{"formula": "GaAs(100) [F-43m]/Sr2Si(001) [Pnma] interface", "xc": "r2SCAN+rVV10 with HSE06 band edges", "valence offset (film less substrate) [eV]": -0.0680, "conduction offset (film less substrate) [eV]": 0.446}
{"formula": "Ba3SiO5(112) [I4/mcm]/InS(100) [Pnnm] interface", "xc": "r2SCAN+rVV10 with HSE06 band edges", "valence offset (film less substrate) [eV]": 1.32, "conduction offset (film less substrate) [eV]": 4.37}
{"formula": "Cm AlGa3N4(010) [wurtzite (11-20)] on Cmcm InPO4(011)", "xc": "r2SCAN+rVV10 with HSE06 band edges", "valence offset (film less substrate) [eV]": 1.60, "conduction offset (film less substrate) [eV]": 0.804}
{"formula": "BaBr2(001) [Pnma]/WSe2(0001) [P63/mmc] interface", "xc": "r2SCAN+rVV10 with HSE06 band edges", "valence offset (film less substrate) [eV]": -1.32, "conduction offset (film less substrate) [eV]": 2.46}
{"formula": "CdTe(110) [F-43m]/Ag2BaGeS4(001) [I-42m] interface", "xc": "r2SCAN+rVV10 with HSE06 band edges", "valence offset (film less substrate) [eV]": 0.00817, "conduction offset (film less substrate) [eV]": -0.327}
{"formula": "AlInP2(100) [P-4m2] [zincblende (110)]/Ba2ZnN2(001) [I4/mmm] interface", "xc": "r2SCAN+rVV10 with HSE06 band edges", "valence offset (film less substrate) [eV]": -1.44, "conduction offset (film less substrate) [eV]": -0.437}
{"formula": "Sr3P4(010) [Fdd2]/Cu3AsS4(010) [Pmn21] interface", "xc": "r2SCAN+rVV10 with HSE06 band edges", "valence offset (film less substrate) [eV]": 0.0370, "conduction offset (film less substrate) [eV]": 0.568}
{"formula": "Rb2TeCl6(100) [Fm-3m]/MgTe2(100) [Pa-3] interface", "xc": "r2SCAN+rVV10 with HSE06 band edges", "valence offset (film less substrate) [eV]": -1.76, "conduction offset (film less substrate) [eV]": -0.431}